Computed values

Task: estimate the r2SCAN result for the (100) surface plane of Ba$_{2}$Cu$_{3}$O$_{5}$ (space group No. 65) (5.9 Å thick layer).
Answer: surface energy 0.7 J/m²

Q: What does r2SCAN+rVV10 give for the (010) surface plane of SrMgSn (space group No. 62) (7.3 Å thick layer) (remark: doubtful: it includes the strain energy of another functional's geometry)?
A: The surface energy is 0.9 J/m².

Task: estimate the PBEsol result for the (110) surface plane of Pt (space group No. 139) (7.1 Å thick layer).
Answer: surface energy 1.8 J/m²
In experiments on Pt (Fm-3m), the mean surface energy is 2.28 J/m² (polycrystal).

Q: What does BEEF-vdW give for the (110) surface plane of La$_{3}$Zn$_{2}$Al (space group No. 123) (13.0 Å thick layer) (remark: doubtful: it includes the strain energy of another functional's geometry)?
A: The surface energy is 0.9 J/m².

Q: What does PBEsol give for the (100) surface of La2Sc2Sb2P (space group I4/mmm) (7.2 Å film)?
A: The surface energy is 0.9 J/m².

Q: What does HSE06 give for the (11$\bar{2}$0) surface plane of NbAuAl (space group No. 187) (8.7 Å thick layer) (remark: doubtful: it includes the strain energy of another functional's geometry)?
A: The surface energy is 1.7 J/m².

Q: What does PET-OMat-S+D3(BJ) (machine-learned potential) give for the (100) surface plane of Mg$_{2}$MnSe$_{3}$ (space group No. 44) (8.4 Å thick layer) (remark: not the ground state)?
A: The surface energy is 0.6 J/m².

Task: estimate the HSE06 result for the (11-20) surface of Tl2MnSnCl6 (space group R-3) (11.1 Å film) (remark: not the ground state; doubtful: it includes the strain energy of another functional's geometry).
Answer: surface energy 0.1 J/m²

Q: What does HSE06 give for the (100) surface of AgCuZn2 (space group I-4m2) (3.7 Å film) (remark: doubtful: it includes the strain energy of another functional's geometry)?
A: The surface energy is 1.1 J/m².

Task: estimate the HSE06 result for the (010) surface plane of In$_{4}$GaTe$_{5}$ (space group No. 71) (9.2 Å thick layer) (remark: doubtful: it includes the strain energy of another functional's geometry).
Answer: surface energy 0.2 J/m²

Q: What does HSE06 give for the (100) surface plane of SrMnRhGe$_{2}$ (space group No. 119) (6.2 Å thick layer) (remark: doubtful: it includes the strain energy of another functional's geometry)?
A: The surface energy is 1.1 J/m².

Q: What does SCAN+rVV10 give for the (11$\bar{2}$0) surface plane of RuTlF$_{6}$ (space group No. 166) (7.7 Å thick layer) (remark: doubtful: it includes the strain energy of another functional's geometry)?
A: The surface energy is 0.1 J/m².

Q: What does HSE06 give for the (110) surface plane of Sc$_{5}$RhAu$_{4}$ (space group No. 123) (4.7 Å thick layer) (remark: doubtful: it includes the strain energy of another functional's geometry)?
A: The surface energy is 1.2 J/m².

Task: estimate the LDA result for the (11$\bar{2}$0) surface plane of PtNi$_{2}$Si$_{4}$ (space group No. 166) (5.5 Å thick layer) (remark: doubtful: it includes the strain energy of another functional's geometry).
Answer: surface energy 2.0 J/m²

Task: estimate the PBEsol result for the (110) surface plane of Sc$_{5}$FeZn$_{4}$ (space group No. 123) (9.1 Å thick layer).
Answer: surface energy 1.5 J/m²

Q: What does r2SCAN give for the (11$\bar{2}$0) surface plane of HgZn$_{4}$STe$_{4}$ (space group No. 160) (6.4 Å thick layer)?
A: The surface energy is 0.2 J/m².

Q: What does MACE-MPA-0 (machine-learned potential) give for the (001) surface plane of Fe$_{2}$Pt$_{2}$Pd$_{5}$ (space group No. 12) (7.8 Å thick layer)?
A: The surface energy is 1.9 J/m².

Task: estimate the PBEsol result for the (001) surface plane of Co$_{5}$Se$_{8}$ (space group No. 216) (9.7 Å thick layer).
Answer: surface energy 0.5 J/m²

Q: What does r2SCAN+D3(BJ)+SOC give for the (001) surface plane of ZrTa$_{8}$Nb$_{2}$ (space group No. 12) (7.1 Å thick layer) (remark: doubtful: it includes the strain energy of another functional's geometry)?
A: The surface energy is 3.2 J/m².

Q: What does PBEsol give for the (110) surface plane of Pt$_{4}$NiCu$_{5}$ (space group No. 12) (10.9 Å thick layer)?
A: The surface energy is 2.3 J/m².

Q: What does PBEsol give for the (100) surface plane of Nb$_{3}$V$_{5}$ (space group No. 65) (7.8 Å thick layer)?
A: The surface energy is 2.6 J/m².

Task: estimate the PBEsol result for the (0001) surface plane of Lu$_{2}$O$_{3}$ (space group No. 167) (9.8 Å thick layer).
Answer: surface energy 1.7 J/m²

Task: estimate the HSE06 result for the (10$\bar{1}$0) surface plane of Sc$_{3}$Cu$_{4}$Si$_{2}$ (space group No. 189) (11.0 Å thick layer) (remark: doubtful: it includes the strain energy of another functional's geometry).
Answer: surface energy 1.9 J/m²

Task: estimate the HSE06 result for the (11-20) surface of Pb2CdSeTe2 (space group P3m1) (10.9 Å film).
Answer: surface energy 0.2 J/m²

Task: estimate the PBEsol+D3 result for the (001) surface plane of MgS$_{2}$ (space group No. 205) (12.1 Å thick layer) (remark: doubtful: it includes the strain energy of another functional's geometry).
Answer: surface energy 0.7 J/m²

Q: What does r2SCAN give for the (110) surface plane of Heusler ScPd$_{2}$In (4.6 Å thick layer)?
A: The surface energy is 1.2 J/m².

Task: estimate the HSE06 result for the (11$\bar{2}$0) surface plane of NaSmTe$_{2}$ (space group No. 166) (4.5 Å thick layer) (remark: doubtful: it includes the strain energy of another functional's geometry).
Answer: surface energy 0.4 J/m²

Q: What does MACE-MPA-0 (machine-learned potential) give for the (100) surface plane of LaPtRhGe$_{2}$ (space group No. 129) (8.5 Å thick layer)?
A: The surface energy is 1.0 J/m².

Task: estimate the r2SCAN result for the (100) surface of YNbAsO (space group P4/nmm) (9.8 Å film).
Answer: surface energy 1.6 J/m²

Q: What does r2SCAN+D3(BJ)-ATM give for the (001) surface plane of TlTaSe$_{3}$ (space group No. 62) (14.7 Å thick layer)?
A: The surface energy is 0.2 J/m².

Task: estimate the SevenNet-l3i5 (machine-learned potential) result for the (001) surface plane of Fe$_{2}$GeO$_{5}$ (space group No. 63) (9.4 Å thick layer).
Answer: surface energy 1.0 J/m²

Task: estimate the SevenNet-l3i5 (machine-learned potential) result for the (010) surface plane of Cs$_{2}$PdAuO$_{4}$ (space group No. 38) (13.0 Å thick layer).
Answer: surface energy 0.2 J/m²